| formula | case | theory | remark | result |
|---|---|---|---|---|
| gas-phase reaction ReCl6 → ReCl5 + Cl | - | ωB97M-V//PBE0-D3(BJ) | spin-orbit coupling is treated only roughly | DH_298 (bond dissociation enthalpy) 94.2 kJ/mol; reaction free energy at 298 K and 1 bar 52 kJ/mol; reaction free energy at 500 K and 1 bar 23 kJ/mol; reaction free energy at 700 K and 1 bar -6 kJ/mol |
| gas-phase reaction MoF2 → MoF + F | - | ωB97M-V//PBE0-D3(BJ) | - | DH_298 (bond dissociation enthalpy) 510.1 kJ/mol; reaction free energy at 298 K and 1 bar 476 kJ/mol; reaction free energy at 500 K and 1 bar 452 kJ/mol; reaction free energy at 700 K and 1 bar 429 kJ/mol |
| gas-phase reaction TaCl4(OH) → TaCl3(OH) + Cl | - | ωB97M-V//PBE0-D3(BJ) | - | DH_298 (bond dissociation enthalpy) 363.2 kJ/mol; reaction free energy at 298 K and 1 bar 319 kJ/mol; reaction free energy at 500 K and 1 bar 289 kJ/mol; reaction free energy at 700 K and 1 bar 260 kJ/mol |
| gas-phase reaction ZnCl(acac) → ZnCl + acac | acac: acetylacetonato | r²SCAN-D4//PBE0-D3(BJ) | not checked against measurements | DH_298 (bond dissociation enthalpy) 395.6 kJ/mol |
| gas-phase reaction Si(OiPr)4 → Si(OiPr)3 + OiPr | - | PBE0-D3(BJ) | not checked against measurements | DH_298 (bond dissociation enthalpy) 502.9 kJ/mol; molar reaction entropy Δ_rS_m at 298 K and 1 bar 217 J/(mol K) |
| gas-phase reaction BiH2(OMe) → BiH2 + OMe | - | ωB97M(2)//PBE0-D3(BJ) | not checked against measurements | DH_298 (bond dissociation enthalpy) 233.9 kJ/mol |
| gas-phase reaction LaCl2(NiPr2) → LaCl2 + NiPr2 | - | ωB97M(2)//PBE0-D3(BJ) | not checked against measurements | DH_298 (bond dissociation enthalpy) 375.4 kJ/mol |
| gas-phase reaction PCl2(SH) → PCl2 + SH | - | ωB97M-V//PBE0-D3(BJ) | not checked against measurements | DH_298 (bond dissociation enthalpy) 262.1 kJ/mol; reaction free energy at 298 K and 1 bar 219 kJ/mol; reaction free energy at 500 K and 1 bar 190 kJ/mol; reaction free energy at 700 K and 1 bar 161 kJ/mol |
| gas-phase reaction ZnEtCl → ZnEt + Cl | - | PBE0-D3(BJ) | - | DH_298 (bond dissociation enthalpy) 445.4 kJ/mol; molar reaction entropy Δ_rS_m at 298 K and 1 bar 134 J/(mol K) |
| the gas-phase reaction Mo(CO)5(PF3) → Mo(CO)5 + PF3 | - | CCSD(T)//PBE0-D3(BJ) | - | DH_298 (bond dissociation enthalpy) 161.3 kJ/mol |
| gas-phase reaction NbCl5(NHMe2) → NbCl5 + HNMe2 | - | PBE0-D3(BJ) | not checked against measurements | DH_298 (bond dissociation enthalpy) 112.3 kJ/mol; molar reaction entropy Δ_rS_m at 298 K and 1 bar 172 J/(mol K) |
| gas-phase reaction Sc(tfac)3 → Sc(tfac)2 + tfac | tfac: trifluoroacetylacetonato | PBE0-D3(BJ) | not checked against measurements; the functionals disagree widely | DH_298 (bond dissociation enthalpy) 428.0 kJ/mol; molar reaction entropy Δ_rS_m at 298 K and 1 bar 204 J/(mol K) |
| the gas-phase reaction Ni(dmp)2 → Ni(dmp) + dmp | dmp: 3-dimethylaminopropyl | r²SCAN-D4//PBE0-D3(BJ) | not checked against measurements | DH_298 (bond dissociation enthalpy) 312.8 kJ/mol |
| gas-phase reaction B(nBu)Cl2 → BCl2 + nBu | - | ωB97M-V//PBE0-D3(BJ) | not checked against measurements | DH_298 (bond dissociation enthalpy) 439.7 kJ/mol; reaction free energy at 298 K and 1 bar 383 kJ/mol; reaction free energy at 500 K and 1 bar 342 kJ/mol; reaction free energy at 700 K and 1 bar 302 kJ/mol |
| gas-phase reaction GeCl3 → GeCl2 + Cl | - | r²SCAN-D4//PBE0-D3(BJ) | - | DH_298 (bond dissociation enthalpy) 208.6 kJ/mol |
| gas-phase reaction Ag(hfac)(PEt3) → Ag(hfac) + PEt3 | hfac: hexafluoroacetylacetonato | ωB97M(2)//PBE0-D3(BJ) | not checked against measurements | DH_298 (bond dissociation enthalpy) 184.5 kJ/mol |
| gas-phase reaction GaHBr2 → GaBr2 + H | - | ωB97M(2)//PBE0-D3(BJ) | not checked against measurements | DH_298 (bond dissociation enthalpy) 318.0 kJ/mol |
| gas-phase reaction BI → B + I | - | ωB97M(2)//PBE0-D3(BJ) | not checked against measurements | DH_298 (bond dissociation enthalpy) 329.2 kJ/mol |
| the gas-phase reaction GaMe2I → GaMeI + Me | - | PBE0-D3(BJ) | not checked against measurements | DH_298 (bond dissociation enthalpy) 296.6 kJ/mol; molar reaction entropy Δ_rS_m at 298 K and 1 bar 157 J/(mol K) |
| gas-phase reaction SnMe3Cl → SnMe3 + Cl | - | PBE0-D3(BJ) | - | DH_298 (bond dissociation enthalpy) 412.3 kJ/mol; molar reaction entropy Δ_rS_m at 298 K and 1 bar 133 J/(mol K) |
| gas-phase reaction GaBr3(PH3) → GaBr3 + PH3 | - | ωB97M-V//PBE0-D3(BJ) | this method missed its lab check | DH_298 (bond dissociation enthalpy) 58.0 kJ/mol; reaction free energy at 298 K and 1 bar 17 kJ/mol; reaction free energy at 500 K and 1 bar -13 kJ/mol; reaction free energy at 700 K and 1 bar -42 kJ/mol |
| gas-phase reaction TaCl4(SMe) → TaCl4 + SMe | - | r²SCAN-D4//PBE0-D3(BJ) | not checked against measurements | DH_298 (bond dissociation enthalpy) 267.7 kJ/mol |
| gas-phase reaction AsI → As + I | - | r²SCAN-D4//PBE0-D3(BJ) | - | DH_298 (bond dissociation enthalpy) 214.9 kJ/mol |
| the gas-phase reaction BiCl2(NH2) → BiCl2 + NH2 | - | r²SCAN-D4//PBE0-D3(BJ) | not checked against measurements | DH_298 (bond dissociation enthalpy) 225.0 kJ/mol |